Crystal & Space group & Case & Method & Remark & Result \\
\hline
silicon-rich hydrogenated amorphous silicon nitride (SiN:H) with 13% H (modelled as Si52N56H16) & - & reaction Si-N + HCl → Si-Cl + H-N of one molecule with one Si-N bond, at one 1.75 Å bond picked as typical, with the attacked Si bonded to 1 H and 3 N, and the leaving N to 3 Si at angles of 108° and 133° to the bond, in the product & r2SCAN+rVV10 & the glass is a bond-switching model & Bader charge of the attacked Si 2.95 e; Bader charge of the leaving N -1.95 e; Bader charge of the molecule's Cl -0.77 e; Bader charge of the transferred H 0.41 e \\
H-covered Si(111) with one adatom bound to each topmost Si & - & etch step (*Si)GeF3 → *SiF + GeF2(g) (GeF2 leaving), 1.15 nm² surface cell & HSE06-D3(BJ)//r2SCAN+rVV10 with a ωB97M-V cluster correction & r2SCAN+rVV10 missed its lab check on desorption & reaction energy (to the separated products) 0.26 eV \\
cubic Sc2O3 & Ia-3, #206 & nitrogen on the oxygen site (N_O), charge +4, C1 symmetry, local vibrational mode: the highest of 2 & RPBE at r2SCAN's lattice & its lab check passed, but had no case like this & harmonic wavenumber 1065 cm-1 \\
HCl-induced Hf–O bond scission in Hf(OH)3-OSi(OH)3 (a cluster representing hafnium silicate) in water & - & route starting with metal binding of the new group, in 1 M pre-associated etchant with 3 extra explicit solvent waters & ωB97M-V/C-PCM//B3LYP-D4 & this method missed its lab check; the change with temperature is unreliable; the metal has fewer neighbors than in many solids, so may react far more easily than its film; the metal may hold too few waters; ωB97M-V's barriers on metals are below measured ones; forms with a further bridge, which can be much lower, were left out & log10 of the Eyring rate per bond in s⁻¹ (80 °C, 1 mol/L of preassociated etchant) 3.1 \\
monoclinic HfO2 & P21/c & Nb on Hf's site next to interstitial H, charge +1, spin 1/2, about C1 symmetry, nucleus: H with 1 O at 0.98 Å and 1 Nb at 2.33 Å, part of the defect, 2.33 Å from the atom with the most spin & hybrid DFT (HSE06) & - & isotropic ¹H hyperfine coupling a 16.2 MHz; axial ¹H hyperfine coupling b (A∥ = a + 2b) 5.49 MHz; net spin on the atom (in its Voronoi cell) 0.017 electrons; net s spin on the atom (in its PAW sphere) 0.004 electrons \\
reaction [WO3(C6H4O2)(H2O)]²⁻ + C6H6O2 ⇌ [WO2(C6H4O2)2]²⁻ + 2 H2O in aqueous solution & - & ligand, in any protonation state: catecholate & ωB97M-V/C-PCM//B3LYP-D4 with no outer waters & not checked against measurements, and ωB97M-V/SMD's mean absolute error on binding constants is 9.3 log units & log10 of the equilibrium constant at 25 °C 11.2 \\
bilayer of PtSSe (Se-Pt-S from the bottom) on ZrS2 in AbC AcB stacking & - & site order bottom to top, uppercase = anion, coherently strained layers & HSE06 on r2SCAN+rVV10 geometries & not checked against measurements & valence band maximum relative to the vacuum above (at 0.41 of the way from Γ to K) -6.971 eV; share of the valence band maximum on layer 1 from the bottom 2 %; share of the valence band maximum on layer 2 from the bottom 98 %; conduction band minimum relative to the vacuum above (at M) -5.927 eV; share of the conduction band minimum on layer 1 from the bottom 99 %; share of the conduction band minimum on layer 2 from the bottom 1 % \\
N substituting for O near the a-Al2O3/a-InGa3Zn2O8 interface & - & layer: amorphous Al2O3, distance from interface 1: 0.7 Å, bonded atoms: 3 Al & hybrid DFT (HSE06) & one site in one model & net spin moment (charge state +2) 1 μB; length of the N atom's shortest bond, to O (charge state +2) 1.374 Å; intrinsic atomic orbital (IAO) charge of the N atom (charge state +2) -0.28 e; largest Hirshfeld spin of one atom, on N (charge state +2) 0.62 μB \\